Simulation summary

amorphous InGaZnO4 with a low mass density of 4.75 g cm⁻³, In atom (bonded to 5 O; 3.04 Å from the defect) at an O vacancy (charge 0; the missing O was bonded to 3 In; nearest metals In at 1.9 Å, In at 2.0 Å, In at 3.0 Å, Zn at 3.3 Å and In at 3.6 Å) by HSE06 on r2SCAN geometries (remark: such values missed their lab check, which had only other elements; a learned potential made the glass) → quadrupole coupling C_Q of ¹¹⁵In 427 MHz
In2O3 with an amorphous structure, In atom (neighbours O at 2.12, 2.13, 2.14, 2.15 and 2.25 Å; nearest metal In at 3.23 Å; 2.0 Å from the defect) at an O vacancy (charge +2; the missing O was bonded to 4 In; nearest metals In at 2.0 Å, In at 2.4 Å, In at 2.5 Å, In at 2.7 Å and In at 3.2 Å) by r2SCAN (remark: such values missed their lab check, which had only other elements; a learned potential made the glass; includes a lasting rearrangement of the glass) → quadrupole coupling C_Q of ¹¹⁵In -193 MHz, field-gradient asymmetry η 0.87
a-InGaZnO (In:Ga:Zn = 10:1:1), In atom (bonded to 5 O; 3.51 Å from the defect) (the higher in coupling of 2 such) at interstitial H (charge +1; as a hydroxyl; nearest metals In at 2.5 Å, In at 2.7 Å, Zn at 2.7 Å, In at 2.9 Å and In at 3.1 Å) by r2SCAN (remark: such values missed their lab check, which had only other elements; a learned potential made the glass) → quadrupole coupling C_Q of ¹¹⁵In 180 MHz, field-gradient asymmetry η 0.72
a-InGaO (In:Ga = 2:1), In atom (bonded to 6 O; 3.32 Å from the defect) at an O vacancy holding one H (charge +1; as H on metal; the missing O was bonded to 1 In and 2 Ga; nearest metals Ga at 2.1 Å, Ga at 2.5 Å, In at 3.1 Å, Ga at 3.2 Å and Ga at 3.6 Å) by HSE06 on r2SCAN geometries (remark: such values missed their lab check, which had only other elements; a learned potential made the glass) → quadrupole coupling C_Q of ¹¹⁵In -240 MHz
amorphous In-Ga oxide (In:Ga = 3:1), In atom (bonded to 6 O at 2.10 to 2.41 Å) (the higher in coupling of 2 such), defect-free, quenched sample 4 by r2SCAN with semicore states (remark: such values missed their lab check, which had only other elements; a learned potential made the glass) → quadrupole coupling C_Q of ¹¹⁵In 168 MHz
a-InGaZnO (In:Ga:Zn = 5:1:3), In atom (bonded to 5 O; to 6 O without the defect; 2.92 Å from the defect) at interstitial H (charge -1; as a hydroxyl; nearest metals Ga at 2.4 Å, In at 2.4 Å, In at 2.7 Å, Ga at 2.9 Å and In at 2.9 Å) by LAK on r2SCAN geometries (remark: such values missed their lab check, which had only other elements; a learned potential made the glass; the structure isn't a minimum in HSE06; metals trap two of the electrons, and in HSE06 such forms are almost never as stable as charge +1; includes a lasting rearrangement of the glass) → quadrupole coupling C_Q of ¹¹⁵In -277 MHz
a-InZnO (In:Zn = 1:5), In atom (bonded to 5 O; 2.66 Å from the defect) at an O vacancy holding two H (charge +2; as one H on metal and a hydroxyl; the missing O was bonded to 3 In; nearest metals In at 2.1 Å, In at 2.2 Å, In at 2.9 Å, Zn at 3.5 Å and In at 3.6 Å) by r2SCAN (remark: such values missed their lab check, which had only other elements; a learned potential made the glass) → quadrupole coupling C_Q of ¹¹⁵In -279 MHz, field-gradient asymmetry η 0.63
a-InGaZnO (In:Ga:Zn = 5:1:6), In atom (bonded to 5 O; 3.52 Å from the defect) at interstitial H (charge +1; as a hydroxyl; nearest metals Zn at 2.2 Å, Zn at 2.5 Å, In at 2.6 Å, In at 2.7 Å and Ga at 2.9 Å) by LAK on r2SCAN geometries (remark: such values missed their lab check, which had only other elements; a learned potential made the glass) → quadrupole coupling C_Q of ¹¹⁵In 195 MHz
a-InZnO (In:Zn = 2:1), In atom (bonded to 4 O; to 5 O without the defect; 2.55 Å from the defect) at an O vacancy holding one H (charge +1; as H on metal; the missing O was bonded to 2 In and 2 Zn; nearest metals In at 2.1 Å, Zn at 2.2 Å, Zn at 2.6 Å, In at 2.6 Å and Zn at 3.3 Å) by r2SCAN (remark: such values missed their lab check, which had only other elements; a learned potential made the glass) → quadrupole coupling C_Q of ¹¹⁵In 337 MHz, field-gradient asymmetry η 0.33
a-InGaZnO (In:Ga:Zn = 3:1:1), In atom (bonded to 5 O at 2.08 to 2.36 Å), quenched structure 4, no defects by r2SCAN with semicore states (remark: such values missed their lab check, which had only other elements; a learned potential made the glass) → quadrupole coupling C_Q of ¹¹⁵In -188 MHz
a-InGaZnO (In:Ga:Zn = 4:1:1), In atom (bonded to 5 O; to 6 O without the defect; 2.82 Å from the defect) at an O vacancy (charge +2; the missing O was bonded to 3 In and 1 Ga; nearest metals In at 2.2 Å, In at 2.4 Å, Ga at 2.6 Å, In at 2.8 Å and In at 3.8 Å) by LAK on r2SCAN geometries (remark: such values missed their lab check, which had only other elements; a learned potential made the glass) → quadrupole coupling C_Q of ¹¹⁵In 194 MHz